DFT results

tungsten monocarbide (P-6m2), Sb impurity, rich limits set by the pure elements or spontaneous vacancies, ignoring other compounds by DFT-r2SCAN (remark: not checked against measurements) -> equilibrium activation energy of diffusion as an interstitial, from its most stable site (W-rich) 11.10 eV, equilibrium activation energy of diffusion as an interstitial, from its most stable site (C-rich) 11.56 eV
tungsten mononitride (Pm-3m), Zr impurity, rich limits set by the pure elements or spontaneous vacancies, ignoring other compounds by RPBE on r²SCAN geometries (remark: not checked against measurements; this route is in doubt) -> equilibrium activation energy of diffusion as an interstitial, from its most stable site (W-rich) 6.14 eV, equilibrium activation energy of diffusion as an interstitial, from its most stable site (N-rich) 6.44 eV
tantalum(III) nitride (P-62m), Pt impurity, rich limits set by the pure elements or spontaneous vacancies, ignoring other compounds by RPBE on r²SCAN geometries (remark: not checked against measurements; may not be converged with the cell's size; this route is in doubt) -> equilibrium activation energy of diffusion as an interstitial, from its most stable site (Ta-rich) 6.44 eV, equilibrium activation energy of diffusion as an interstitial, from its most stable site (N-rich) 8.40 eV
tungsten hemicarbide (P-31m), Cr impurity, rich limits set by the pure elements or spontaneous vacancies, ignoring other compounds by DFT-r2SCAN (remark: not checked against measurements) -> equilibrium activation energy of diffusion as an interstitial, from its most stable site (W-rich) 5.54 eV, equilibrium activation energy of diffusion as an interstitial, from its most stable site (C-rich) 5.58 eV
VN (P-6m2), dissolved Be, rich limits set by the pure elements or spontaneous vacancies, ignoring other compounds by RPBE on r²SCAN geometries (remark: not checked against measurements; a structure wasn't relaxed in its final electronic state) -> equilibrium activation energy of diffusion as an interstitial, from its most stable site (V-rich) 4.74 eV, equilibrium activation energy of diffusion as an interstitial, from its most stable site (N-rich) 5.36 eV
hafnium diboride (P6/mmm), Li impurity, rich limits set by the pure elements or spontaneous vacancies, ignoring other compounds by PBEsol on r²SCAN geometries (remark: not checked against measurements; may not be converged with the cell's size; this route is in doubt) -> equilibrium activation energy of diffusion as an interstitial, from its most stable site (Hf-rich) 4.46 eV, equilibrium activation energy of diffusion as an interstitial, from its most stable site (B-rich) 7.69 eV
trimolybdenum silicide (Pm-3n), Fe impurity, rich limits set by the pure elements or spontaneous vacancies, ignoring other compounds by DFT-r2SCAN (remark: not checked against measurements) -> equilibrium activation energy of diffusion as an interstitial, from its most stable site (Mo-rich) 5.86 eV, equilibrium activation energy of diffusion as an interstitial, from its most stable site (Si-rich) 5.57 eV
wolfram (Pm-3n), Li impurity by DFT-r2SCAN (remark: this method missed its lab check) -> equilibrium activation energy of diffusion as an interstitial, from its most stable site 3.57 eV